Simulation summary

Al0.53B0.26Na0.12Si0.09O1.425 glass by r²SCAN (remark: a learned potential made the glass) → dielectric constant κ (static) 6.442
B0.56N0.44 glass (mass density 3.434 g cm⁻³) by r²SCAN (remark: a learned potential made the glass) → dielectric constant κ (static) 9.331
Zn0.76Sn0.24Ox glass by r²SCAN (remark: a learned potential made the glass) → dielectric constant κ (static) 14.321
silicon aluminum oxynitride glass (Al/(Si+Al) = 0.47, N/(N+O) = 0.24) by r²SCAN (remark: a learned potential made the glass) → dielectric constant κ (static) 6.871
Hf0.51Si0.27Nb0.22O2.11 glass by r²SCAN (remark: a learned potential made the glass) → dielectric constant κ (static) 14.179
Ga0.51In0.3Al0.11Sn0.08O1.54 glass by r²SCAN (remark: a learned potential made the glass) → dielectric constant κ (static) 12.734
Ta0.64Mg0.36O1.96 glass by r²SCAN (remark: a learned potential made the glass) → dielectric constant κ (static) 16.096
Ge0.21As0.14Sb0.27S0.38 glass by r²SCAN (remark: a learned potential made the glass) → dielectric constant κ (static) 20.747
In0.56W0.17Al0.15Si0.12O1.815 glass by r²SCAN (remark: a learned potential made the glass) → dielectric constant κ (static) 11.940
Ta0.75Ga0.25O2.25 glass by r²SCAN (remark: a learned potential made the glass) → dielectric constant κ (static) 16.162
Ge0.16As0.17Se0.67 glass by r²SCAN (remark: a learned potential made the glass) → dielectric constant κ (static) 9.599
Sn0.61Ga0.22Zn0.17O1.72 glass by r²SCAN (remark: a learned potential made the glass) → dielectric constant κ (static) 14.621
La0.56Nb0.44O1.94 glass by r²SCAN (remark: a learned potential made the glass) → dielectric constant κ (static) 21.955
Si0.4B0.33Al0.27O1.7 glass by r²SCAN (remark: a learned potential made the glass) → dielectric constant κ (static) 4.132
SiNH glass (atomic ratio Si:N:H = 40:30:30, mass density 1.985 g cm⁻³) by r²SCAN (remark: a learned potential made the glass) → dielectric constant κ (static) 6.543
amorphous Y71Si29 oxynitride with 5% N by r²SCAN (remark: a learned potential made the glass) → dielectric constant κ (static) 15.248
As0.39Se0.55S0.06 glass by r²SCAN (remark: a learned potential made the glass) → dielectric constant κ (static) 10.867
In0.38Zn0.3Sn0.23Hf0.09O1.51 glass by r²SCAN (remark: a learned potential made the glass) → dielectric constant κ (static) 16.496
B0.57N0.43 glass (mass density 2.684 g cm⁻³) by r²SCAN (remark: a learned potential made the glass) → dielectric constant κ (static) 9.181
In0.82Zn0.18Ox glass by r²SCAN (remark: a learned potential made the glass) → dielectric constant κ (static) 15.877
Hf0.58Sr0.29Al0.07Zr0.06O1.675 glass by r²SCAN (remark: a learned potential made the glass) → dielectric constant κ (static) 15.654
B-H-C-N glass (12 at.% H, 11 at.% C and 9 at.% N, balance B, mass density 2.025 g cm⁻³) by r²SCAN (remark: a learned potential made the glass) → dielectric constant κ (static) 11.983
Si0.4K0.27Al0.2Ge0.13O1.495 glass by r²SCAN (remark: a learned potential made the glass) → dielectric constant κ (static) 5.650
Ti0.53Hf0.38Nb0.09O2.045 glass by r²SCAN (remark: a learned potential made the glass) → dielectric constant κ (static) 26.059
Al0.43Si0.21Hf0.18Ta0.18O1.875 glass by r²SCAN (remark: a learned potential made the glass) → dielectric constant κ (static) 10.271
Si0.83Ba0.17O1.83 glass by r²SCAN (remark: a learned potential made the glass) → dielectric constant κ (static) 5.850
Hf0.56Si0.39Y0.05O1.975 glass by r²SCAN (remark: a learned potential made the glass) → dielectric constant κ (static) 12.578
amorphous Ta57Ti33Si10 oxide by r²SCAN (remark: a learned potential made the glass) → dielectric constant κ (static) 17.108
amorphous Hf31La24Sr24Al21 oxide by r²SCAN (remark: a learned potential made the glass) → dielectric constant κ (static) 16.440
Ti0.61Ta0.28Nb0.06Ba0.05O2.12 glass by r²SCAN (remark: a learned potential made the glass) → dielectric constant κ (static) 24.342
amorphous Al57Ca43 oxide by r²SCAN (remark: a learned potential made the glass) → dielectric constant κ (static) 10.244
Zr0.55Nb0.25Al0.2O2.025 glass by r²SCAN (remark: a learned potential made the glass) → dielectric constant κ (static) 20.280